iron(II) sulfide, atomically thin sheet
functional: WC
density of states within about 0.2 eV of the Fermi level: 0.490 states/eV per atom

TiIr2PtSi4 [Pm], -3% uniaxial strain along [010], other dimensions held
functional: DFT-PBEsol
density of states within about 0.2 eV of the Fermi level: 0.472 states/eV per atom
energy relative to the unstrained cell: 12.74 meV/atom
uniaxial stress, positive in tension: -9.228 GPa

HfNbC2 [P4/mmm], +3% biaxial strain in the (001) plane
functional: DFT (LDA)
density of states within about 0.2 eV of the Fermi level: 0.307 states/eV per atom
mean Fermi velocity: 6.981 10⁵ m/s

fcc Sb [Fm-3m]
functional: SCAN
density of states within about 0.2 eV of the Fermi level: 0.664 states/eV per atom

Al3CuHf2 [Cm, #8], -2% biaxial strain in the (001) plane
functional: DFT-PBEsol
density of states within about 0.2 eV of the Fermi level: 0.388 states/eV per atom
energy relative to the unstrained cell: 11.47 meV/atom
mean in-plane stress, positive in tension: -5.437 GPa

silver [R-3m, #166]
functional: DFT (LDA)
density of states within about 0.2 eV of the Fermi level: 0.285 states/eV per atom
mean Fermi velocity: 12.86 10⁵ m/s

La2CoCuSb4 [P-4m2]
functional: SCAN
density of states within about 0.2 eV of the Fermi level: 0.375 states/eV per atom
spin polarisation near the Fermi level: -7.44 %
largest spin moment on one atom: 1.750 μB

GdIn [Pm-3m, #221]
functional: DFT-PBEsol
remark: doubtful
density of states within about 0.2 eV of the Fermi level: 0.753 states/eV per atom
spin polarisation near the Fermi level: -45.92 %